Calculations on SrZrPd₄Ga₄ [P4mm] ((001)-plane biaxial strain: -4.5%, cell clamped out of plane) with DFT (PBE) yield a mean distance to the nearest neighbour of 2.561 Å, a shortest distance from Sr to its first shell of neighbours of 3.079 Å and a longest distance from Sr to its first shell of neighbours of 3.447 Å.
With DFT (PBE), we obtain for Ba₂CuS₃ [P-6] a density of states within about 0.2 eV of the Fermi level of 0.667 states/eV per atom, a spin polarisation near the Fermi level of -40.03 % and a largest spin moment on one atom of 0.330 μB.
With PW91, we obtain for CoZnO₃ [R-3] (uniaxial strain ε = -0.5% along [0001]) a largest spin moment on one atom of 0.658 μB.
With DFT (r2SCAN), we obtain for Cu₅CoSbO₆ [Cc] a largest spin moment on one atom of 2.660 μB.
Calculations on CoAl4 [C2/m] (at 10 GPa) with DFT (PBE) yield a density of states within about 0.2 eV of the Fermi level of 0.392 states/eV per atom.
Calculations on a free-standing 2D crystal of GaSbTe₃ with DFT (PBEsol) yield a work function of 5.0 eV.
With rev-vdW-DF2, we obtain for Ge2Al2Te5 [P-3m1] (+1.2% biaxial strain in the (0001) plane) an energy relative to the unstrained cell of 2.230 meV/atom and a mean in-plane stress, positive in tension of 1.092 GPa.
Calculations on TaVN₂ [Pmm2] with PET-OMAD-S (machine-learned potential) yield a shear modulus (Hill average) of 214.7 GPa, a Young's modulus (Hill average) of 522.5 GPa, a Poisson's ratio (Hill average) of 0.217, a longitudinal speed of sound in a polycrystal of 7.261 km/s, a transverse speed of sound in a polycrystal of 4.366 km/s and an elastic Debye temperature of 676.9 K.